With BEEF-vdW + harmonic transition-state theory on rescaled rev-vdW-DF2 geometries and vibrations, we obtain for N diffusion into the stepped Rh(211) surface (N coverage 9.9 nm⁻² (7 per cell), least strongly bound atom, lowest-energy adsorption site → lowest-energy subsurface site (depth ≤ 2.15 Å), others stay on the surface) (remark: not checked against measurements; metastable, as a structure with two adatoms bonded lies lower; a whole plane shifted sideways, so it may depend on the slab's size) a log10 of the rate constant in s⁻¹ (200 °C) of 4.4, a log10 of the rate constant in s⁻¹ (300 °C) of 5.9 and a log10 of the rate constant in s⁻¹ (400 °C) of 7.0. Calculations on migration of the O atom deeper into Cu at its (111) surface (most weakly bound atom of a 5.9 atoms/nm² O adlayer (3 per cell), the rest remaining adsorbed, from its most stable subsurface site within 2.15 Å of the surface to its most stable site at a depth of 2.15–4.3 Å) with RPBE + harmonic transition-state theory on rescaled rev-vdW-DF2 geometries and vibrations (remark: not checked against measurements; a host atom moved far off its site; the saddle leads to a state with another adatom moved) yield a log10 of the rate constant in s⁻¹ (200 °C) of 2.5, a log10 of the rate constant in s⁻¹ (300 °C) of 4.2 and a log10 of the rate constant in s⁻¹ (400 °C) of 5.4. With transition-state theory on r2SCAN+rVV10, we obtain for the reaction Al-O + H2 → Al-H + H-O of one molecule with one Al-O bond in amorphous-phase LaAlO$_{3}$ (at a representative 1.81 Å Al–O bond, with the attacked Al coordinated by 5 O, and the leaving O by 2 Al and 1 La at 114° and 125° to that bond) (remark: not checked against measurements; a learned potential made the glass; other bonds change too; may be several orders of magnitude too high; the search is unsure in glasses with a metal; includes the molecule's move from another atom, where it may react more easily; the attacked bond doesn't fully break; no tunnelling or back reaction) a log10 of the rate constant in s⁻¹ (once the molecule is beside the bond, 25 °C) of -12.4. With BEEF-vdW + harmonic transition-state theory on rescaled rev-vdW-DF2 geometries and vibrations, we obtain for migration of the S atom deeper into Ta at its (110) surface (S coverage 1.6 atoms/nm², from the most stable surface site to the most stable subsurface site up to 2.15 Å deep) (remark: not checked against measurements; the saddle leads to a state with a displaced host atom) a log10 of the rate constant in s⁻¹ (200 °C) of -24.7, a log10 of the rate constant in s⁻¹ (300 °C) of -18.2 and a log10 of the rate constant in s⁻¹ (400 °C) of -13.7. With BEEF-vdW + harmonic transition-state theory on rescaled rev-vdW-DF2 geometries and vibrations, we obtain for migration of the P atom deeper into Mo at its (111) surface (phosphorus at 1.9 atoms/nm², surface-to-subsurface, from the lowest-energy surface site to the lowest-energy site 2.15–4.3 Å deep) (remark: not checked against measurements; run without spin, though it may be magnetic; the saddle leads to a state with a displaced host atom) a log10 of the rate constant in s⁻¹ (200 °C) of -48.0, a log10 of the rate constant in s⁻¹ (300 °C) of -37.6 and a log10 of the rate constant in s⁻¹ (400 °C) of -30.2. With transition-state theory on r2SCAN+rVV10, we obtain for the reaction Si-H + HCl → Si-Cl + H2 of one molecule with one Si-H bond in hydrogenated amorphous silicon, with 10% H (modelled as H12Si108) (at one 1.49 Å bond picked for a low transition state, with the attacked Si bonded to H at 1.49, Si at 2.40, Si at 2.44 and Si at 2.47 Å, and the leaving H to 1 Si) (remark: not checked against measurements; a learned potential made the glass; other bonds change too; may be several orders of magnitude too high; the highest of 2 saddles; a higher saddle may lie on the way; no tunnelling or back reaction) a log10 of the rate constant in s⁻¹ (once the molecule is beside the bond, 25 °C) of -4.8. Calculations on inward diffusion of O at the TiN(100) surface (O coverage 5.6 nm⁻² (4 per cell), least strongly bound atom, lowest-energy adsorption site → lowest-energy subsurface site (depth ≤ 2.15 Å), others stay on the surface) with rev-vdW-DF2 + harmonic transition-state theory (remark: not checked against measurements; metastable, as a structure with a displaced host atom lies lower; a lower route may have been missed) yield a log10 of the rate constant in s⁻¹ (200 °C) of -16.4, a log10 of the rate constant in s⁻¹ (300 °C) of -11.4 and a log10 of the rate constant in s⁻¹ (400 °C) of -7.9. With r2SCAN+rVV10 + harmonic transition-state theory on rescaled rev-vdW-DF2 geometries and vibrations, we obtain for inward diffusion of nitrogen at the Al-terminated (110) face of γ-TiAl (indices of the four-atom cell, the most weakly bound atom of an adsorbed layer of 4.4 N atoms/nm² (3 per cell), with the others left on the surface, from its most stable site on the surface to that up to 2.15 Å deep) (remark: not checked against measurements; the slab may have a lower magnetic state; the shallow and deep sites lie at nearly one depth) a log10 of the rate constant in s⁻¹ (200 °C) of 4.2, a log10 of the rate constant in s⁻¹ (300 °C) of 5.8 and a log10 of the rate constant in s⁻¹ (400 °C) of 6.9. With r2SCAN+rVV10 + harmonic transition-state theory on rescaled rev-vdW-DF2 geometries and vibrations, we obtain for outward diffusive transport of B at the mixed Al–Ru termination of RuAl(110) (1.3 B/nm², most stable site at 2.15–4.3 Å depth → most stable site at depth ≤ 2.15 Å) (remark: not checked against measurements; the slab may have a lower magnetic state) a log10 of the rate constant in s⁻¹ (200 °C) of 2.6, a log10 of the rate constant in s⁻¹ (300 °C) of 4.4 and a log10 of the rate constant in s⁻¹ (400 °C) of 5.7. Calculations on the reaction Si-CH3 + H2S → Si-SH + CH4 of one molecule with one Si-CH3 bond in hydrogenated amorphous silicon carbide (SiC:H) with 42% H (modelled as Si40C44H60) (at one 1.89 Å bond picked for a low product, with the attacked Si bonded to 4 C, and the leaving C to 3 H and 1 Si at angles of 104°, 109° and 122° to the bond) with transition-state theory on r2SCAN+rVV10 (remark: not checked against measurements; the glass is a bond-switching model; may be several orders of magnitude too high; the highest of 2 saddles; no tunnelling or back reaction) yield a log10 of the rate constant in s⁻¹ (once the molecule is beside the bond, 25 °C) of -20.6 and a log10 of the rate per bond in s⁻¹ (in equilibrium with the gas at 1 bar, 25 °C) of -28.2. With transition-state theory on r2SCAN+rVV10, we obtain for the reaction Si-N + CH3OH → Si-OCH3 + H-N of one molecule with one Si-N bond in amorphous SiOCN with 11 at.% H (Si$_{40}$O$_{40}$N$_{18}$C$_{10}$H$_{14}$ model) (for a single 1.75 Å bond selected for a low-lying final state, target Si attached to 2 O and 2 N, leaving N 3-fold coordinated by Si at 125° and 126° to the bond) (remark: not checked against measurements; the glass is a bond-switching model; may be several orders of magnitude too high; no tunnelling or back reaction) a log10 of the rate constant in s⁻¹ (once the molecule is beside the bond, 25 °C) of -13.5 and a log10 of the rate per bond in s⁻¹ (in equilibrium with the gas at 1 bar, 25 °C) of -13.5. Calculations on migration of the F atom deeper into Ru at its (10$\bar{1}$0) surface (1.4 F atoms/nm², from the lowest-energy site within 2.15 Å below the surface to the lowest-energy site at a depth of 2.15–4.3 Å) with BEEF-vdW + harmonic transition-state theory on rescaled rev-vdW-DF2 geometries and vibrations (remark: not checked against measurements; a host atom moved far off its site) yield a log10 of the rate constant in s⁻¹ (200 °C) of -13.1, a log10 of the rate constant in s⁻¹ (300 °C) of -8.7 and a log10 of the rate constant in s⁻¹ (400 °C) of -5.6. Calculations on the reaction Si-N + H2 → Si-H + H-N of one molecule with one Si-N bond in hydrogenated amorphous silicon carbonitride (SiCN:H) with 21% H (modelled as Si46N32C26H28) (at one 1.94 Å bond picked for a low transition state, with the attacked Si bonded to 2 N and 2 C, and the leaving N to 3 Si at angles of 103° and 144° to the bond) with transition-state theory on r2SCAN+rVV10 (remark: not checked against measurements; the glass is a bond-switching model; this glass's gap and easiest reactions may be those of defects; no tunnelling or back reaction) yield a log10 of the rate constant in s⁻¹ (once the molecule is beside the bond, 400 °C) of 6.0, a log10 of the rate per bond in s⁻¹ (in equilibrium with the gas at 1 bar, 400 °C) of -2.9, a log10 of the rate constant in s⁻¹ (once the molecule is beside the bond, 900 °C) of 8.3 and a log10 of the rate per bond in s⁻¹ (in equilibrium with the gas at 1 bar, 900 °C) of 1.1. With transition-state theory on r2SCAN+rVV10, we obtain for the reaction B-O + CH3OH → B-OCH3 + H-O of one molecule with one B-O bond in B- and P-doped silica glass with B:P:Si = 3:2:14 (simulated as Si$_{28}$B$_{6}$P$_{4}$O$_{75}$) (attack at B 3-fold coordinated by O, leaving O linked to 1 B and 1 Si with a 155° bond angle, one 1.35 Å bond chosen for low product energy) (remark: not checked against measurements; the glass is a bond-switching model; may be several orders of magnitude too high; a higher saddle may lie on the way; no tunnelling or back reaction) a log10 of the rate constant in s⁻¹ (once the molecule is beside the bond, 25 °C) of -11.0 and a log10 of the rate per bond in s⁻¹ (in equilibrium with the gas at 1 bar, 25 °C) of -11.1. With transition-state theory on r2SCAN+rVV10, we obtain for the reaction Si-O + H2 → Si-H + H-O of one molecule with one Si-O bond in compacted amorphous SiO$_{2}$ (one site chosen for a low-lying TS, d(Si–O) = 1.65 Å, ∠Si–O–Si = 123°, 4 O on the attacked Si, 2 Si on the leaving O) (remark: not checked against measurements; the glass is a bond-switching model; may be several orders of magnitude too high; no tunnelling or back reaction) a log10 of the rate constant in s⁻¹ (once the molecule is beside the bond, 25 °C) of -17.0 and a log10 of the rate per bond in s⁻¹ (in equilibrium with the gas at 1 bar, 25 °C) of -23.2. With RPBE + harmonic transition-state theory on rescaled rev-vdW-DF2 geometries and vibrations, we obtain for outward diffusion of N at the Mo/Si-terminated tetragonal MoSi2(110) surface (the most weakly bound atom of an adsorbed layer of 5.6 N atoms/nm² (3 per cell), with the others left on the surface, from its most stable site 2.15 to 4.3 Å deep to that up to 2.15 Å deep) (remark: not checked against measurements) a log10 of the rate constant in s⁻¹ (200 °C) of 7.1, a log10 of the rate constant in s⁻¹ (300 °C) of 8.1 and a log10 of the rate constant in s⁻¹ (400 °C) of 8.9. Calculations on inward hydrogen diffusion at NiAl(100) (Al-terminated) (most weakly bound H of a 10.6 atoms/nm² adlayer (7 per cell), others left on the surface, from its most stable site ≤2.15 Å deep to the most stable one 2.15–4.3 Å deep, no tunneling) with BEEF-vdW + harmonic transition-state theory on rescaled rev-vdW-DF2 geometries and vibrations (remark: not checked against measurements) yield a log10 of the rate constant in s⁻¹ (200 °C) of 4.5, a log10 of the rate constant in s⁻¹ (300 °C) of 6.0 and a log10 of the rate constant in s⁻¹ (400 °C) of 7.1. With rev-vdW-DF2 + harmonic transition-state theory, we obtain for N in-diffusion at Si/Ti-terminated Ti$_{5}$Si$_{3}$(0001) (2.1 N atoms/nm², from the lowest-energy site within 2.15 Å below the surface to the lowest-energy site at a depth of 2.15–4.3 Å) (remark: not checked against measurements) a log10 of the rate constant in s⁻¹ (200 °C) of -23.2, a log10 of the rate constant in s⁻¹ (300 °C) of -16.8 and a log10 of the rate constant in s⁻¹ (400 °C) of -12.4. Calculations on out-diffusion of O at the C54-TiSi$_{2}$(131) surface terminated by both Si and Ti (axes a < b < c, the most weakly bound atom of an adsorbed layer of 5.4 O atoms/nm² (4 per cell), with the others left on the surface, from its most stable site up to 2.15 Å deep to that on the surface) with RPBE + harmonic transition-state theory on rescaled rev-vdW-DF2 geometries and vibrations (remark: not checked against measurements; metastable, as a structure with another adatom moved lies lower; a lower route may have been missed; the saddle leads to a state with another adatom moved) yield a log10 of the rate constant in s⁻¹ (200 °C) of 12.4, a log10 of the rate constant in s⁻¹ (300 °C) of 12.5 and a log10 of the rate constant in s⁻¹ (400 °C) of 12.6. Calculations on inward diffusion of C at the Al-terminated Al3Ti(110) surface (1.4 C atoms/nm², from its most stable site on the surface to that up to 2.15 Å deep) with r2SCAN+rVV10 + harmonic transition-state theory on rescaled rev-vdW-DF2 geometries and vibrations (remark: not checked against measurements) yield a log10 of the rate constant in s⁻¹ (200 °C) of 7.1, a log10 of the rate constant in s⁻¹ (300 °C) of 8.1 and a log10 of the rate constant in s⁻¹ (400 °C) of 8.8. With transition-state theory on r2SCAN+rVV10, we obtain for the reaction Nb-O + H2 → Nb-H + H-O of one molecule with one Nb-O bond in amorphous-phase Nb$_{2}$O$_{5}$ (site selected as typical, Nb–O distance 1.86 Å, first shell of 6 O for the attacked Nb and 2 Nb for the leaving O, Nb–O–Nb = 145°) (remark: not checked against measurements; a learned potential made the glass; other bonds change too; the search is unsure in glasses with a metal; reducing the cations instead may be far more favourable; the attacked bond doesn't fully break; no tunnelling or back reaction) a log10 of the rate constant in s⁻¹ (once the molecule is beside the bond, 400 °C) of 1.2, a log10 of the rate per bond in s⁻¹ (in equilibrium with the gas at 1 bar, 400 °C) of -5.4, a log10 of the rate constant in s⁻¹ (once the molecule is beside the bond, 900 °C) of 5.7 and a log10 of the rate per bond in s⁻¹ (in equilibrium with the gas at 1 bar, 900 °C) of -0.3. With transition-state theory on r2SCAN+rVV10, we obtain for the reaction Ti-O + NH3 → Ti-NH2 + H-O of one molecule with one Ti-O bond in amorphous-phase TiSi$_{2}$O$_{6}$ (site selected as typical, Ti–O distance 1.79 Å, first shell of 5 O for the attacked Ti and 2 Ti for the leaving O, Ti–O–Ti = 120°) (remark: not checked against measurements; a learned potential made the glass; other bonds change too; the search is unsure in glasses with a metal; the attacked bond doesn't fully break; a higher saddle may lie on the way; no tunnelling or back reaction) a log10 of the rate constant in s⁻¹ (once the molecule is beside the bond, 400 °C) of 1.2, a log10 of the rate per bond in s⁻¹ (in equilibrium with the gas at 1 bar, 400 °C) of -2.8, a log10 of the rate constant in s⁻¹ (once the molecule is beside the bond, 900 °C) of 6.4 and a log10 of the rate per bond in s⁻¹ (in equilibrium with the gas at 1 bar, 900 °C) of 0.7. With rev-vdW-DF2 + harmonic transition-state theory, we obtain for inward fluorine diffusion at IrSi(011) (Si-terminated) (a, b, c labelled so that b < a < c, most weakly bound adatom of the F layer at 5.1 atoms per square nanometre (4 per cell), all other adatoms left adsorbed, from the lowest-energy site on the surface to the lowest-energy site no deeper than 2.15 Å) (remark: not checked against measurements; a lower route may have been missed) a log10 of the rate constant in s⁻¹ (200 °C) of -45.7, a log10 of the rate constant in s⁻¹ (300 °C) of -35.6 and a log10 of the rate constant in s⁻¹ (400 °C) of -28.5. Calculations on the reaction Ca-O + H2 → Ca-H + H-O of one molecule with one Ca-O bond in amorphous CaMgSi2O6 (at one 2.36 Å bond picked as typical, with the attacked Ca bonded to 6 O, and the leaving O to 1 Si, 1 Mg and 1 Ca at angles of 104° and 129° to the bond) with transition-state theory on r2SCAN+rVV10 (remark: not checked against measurements; a learned potential made the glass; the search is unsure in glasses with a metal; the attacked bond doesn't fully break; no tunnelling or back reaction) yield a log10 of the rate constant in s⁻¹ (once the molecule is beside the bond, 400 °C) of -7.0, a log10 of the rate per bond in s⁻¹ (in equilibrium with the gas at 1 bar, 400 °C) of -13.4, a log10 of the rate constant in s⁻¹ (once the molecule is beside the bond, 900 °C) of 1.0 and a log10 of the rate per bond in s⁻¹ (in equilibrium with the gas at 1 bar, 900 °C) of -5.0. Calculations on the reaction Si-O + H2 → Si-H + H-O of one molecule with one Si-O bond in amorphous-phase MgSiO$_{3}$ (at a representative 1.68 Å Si–O bond, with the attacked Si coordinated by 4 O, and the leaving O by 2 Si and 1 Mg at 90° and 154° to that bond) with transition-state theory on r2SCAN+rVV10 (remark: not checked against measurements; a learned potential made the glass; may be several orders of magnitude too high; the search is unsure in glasses with a metal; no tunnelling or back reaction) yield a log10 of the rate constant in s⁻¹ (once the molecule is beside the bond, 25 °C) of -31.5 and a log10 of the rate per bond in s⁻¹ (in equilibrium with the gas at 1 bar, 25 °C) of -36.7. With BEEF-vdW + harmonic transition-state theory on rescaled rev-vdW-DF2 geometries and vibrations, we obtain for outward diffusion of H at the ferromagnetic Ni(111) surface (the most weakly bound atom of an adsorbed layer of 14.7 H atoms/nm² (7 per cell), with the others left on the surface, from its most stable site up to 2.15 Å deep to that on the surface, no tunneling) (remark: not checked against measurements; the saddle leads to a state with another adatom moved) a log10 of the rate constant in s⁻¹ (200 °C) of 10.5, a log10 of the rate constant in s⁻¹ (300 °C) of 10.9 and a log10 of the rate constant in s⁻¹ (400 °C) of 11.2. Calculations on the reaction W-O + NH3 → W-NH2 + H-O of one molecule with one W-O bond in amorphous WO3 (at one 1.93 Å bond picked as typical, with the attacked W bonded to 6 O, and the leaving O to 2 W at an angle of 109° to the bond) with transition-state theory on r2SCAN+rVV10 (remark: not checked against measurements; a learned potential made the glass; its cells are open ones, with large voids; may be several orders of magnitude too high; the search is unsure in glasses with a metal; the attacked bond doesn't fully break; no tunnelling or back reaction) yield a log10 of the rate constant in s⁻¹ (once the molecule is beside the bond, 25 °C) of -8.6 and a log10 of the rate per bond in s⁻¹ (in equilibrium with the gas at 1 bar, 25 °C) of -8.6. Calculations on the reaction Ga-O + H2S → Ga-SH + H-O of one molecule with one Ga-O bond in amorphous-phase Ga$_{2}$O$_{3}$ (one bond chosen for a low-lying TS, d(Ga–O) = 1.91 Å, ∠Ga–O–Ga = 120° and 121° from this bond, 5 O on the attacked Ga, 3 Ga on the leaving O) with transition-state theory on r2SCAN+rVV10 (remark: not checked against measurements; a learned potential made the glass; other bonds change too; the search is unsure in glasses with a metal; rough, as the saddle's unstable mode wasn't resolved; the attacked bond doesn't fully break; no tunnelling or back reaction) yield a log10 of the rate constant in s⁻¹ (once the molecule is beside the bond, 400 °C) of 7.8, a log10 of the rate per bond in s⁻¹ (in equilibrium with the gas at 1 bar, 400 °C) of -0.6, a log10 of the rate constant in s⁻¹ (once the molecule is beside the bond, 900 °C) of 9.8 and a log10 of the rate per bond in s⁻¹ (in equilibrium with the gas at 1 bar, 900 °C) of 1.6. Calculations on inward boron diffusion at ScSi(010) (Sc-terminated) (cell axes ordered c < a < b, 1.7 B/nm², inward from its most stable site on the surface to its most stable site up to 2.15 Å deep) with r2SCAN+rVV10 + harmonic transition-state theory on rescaled rev-vdW-DF2 geometries and vibrations (remark: not checked against measurements) yield a log10 of the rate constant in s⁻¹ (200 °C) of 5.2, a log10 of the rate constant in s⁻¹ (300 °C) of 6.4 and a log10 of the rate constant in s⁻¹ (400 °C) of 7.3. With r2SCAN+rVV10 + harmonic transition-state theory on rescaled rev-vdW-DF2 geometries and vibrations, we obtain for inward hydrogen diffusion at ZrSi$_{2}$(021) (Si-terminated) (axes c < a < b, the most weakly bound atom of an adsorbed layer of 9.8 H atoms/nm² (6 per cell), with the others left on the surface, from its most stable site on the surface to that up to 2.58 Å deep, no tunneling) (remark: not checked against measurements) a log10 of the rate constant in s⁻¹ (200 °C) of 0.5, a log10 of the rate constant in s⁻¹ (300 °C) of 2.7 and a log10 of the rate constant in s⁻¹ (400 °C) of 4.2. Calculations on the reaction Hf-N + H2 → Hf-H + H-N of one molecule with one Hf-N bond in amorphous-phase Hf$_{2}$Si$_{2}$O$_{5}$N$_{2}$ (cleavage of one 2.05 Å bond selected for a low-lying TS, attacked Hf coordinated to 4 O and 1 N, departing N to 1 Si and 2 Hf at 99° and 122° relative to the cleaved bond) with transition-state theory on r2SCAN+rVV10 (remark: not checked against measurements; a learned potential made the glass; the search is unsure in glasses with a metal; the attacked bond doesn't fully break; no tunnelling or back reaction) yield a log10 of the rate constant in s⁻¹ (once the molecule is beside the bond, 400 °C) of 11.6, a log10 of the rate per bond in s⁻¹ (in equilibrium with the gas at 1 bar, 400 °C) of 0.7, a log10 of the rate constant in s⁻¹ (once the molecule is beside the bond, 900 °C) of 12.1 and a log10 of the rate per bond in s⁻¹ (in equilibrium with the gas at 1 bar, 900 °C) of 3.1. Calculations on outward migration of oxygen at W(100) (1.2 O/nm², most stable site at 2.15–4.3 Å depth → most stable site at depth ≤ 2.15 Å) with rev-vdW-DF2 + harmonic transition-state theory (remark: this method missed its lab check) yield a log10 of the rate constant in s⁻¹ (200 °C) of 11.8, a log10 of the rate constant in s⁻¹ (300 °C) of 12.0 and a log10 of the rate constant in s⁻¹ (400 °C) of 12.2.